{"compound": "Ti4AlSiC2 (11-20)", "space_group": "P-6m2", "system": "6.1-Å-thick slab", "method": "DFT-HSE06", "remark": "doubtful: it includes the strain energy of another functional's geometry", "surface energy γ [J/m²]": 2.62}
{"compound": "CoGa2Al6", "space_group": "Immm", "method": "r²SCAN+rVV10", "V/N [Å³ per atom]": 16.9}
{"compound": "BaWN3", "space_group": "C2/m", "method": "DFT-r2SCAN", "V/N [Å³ per atom]": 16.9}
{"compound": "Ca2PdAu", "system": "(110) film, about 10 Å thick, with barium in place of the outermost calcium", "method": "HSE12", "N(E) within ~0.2 eV of E_F [states/eV per atom]": 0.424}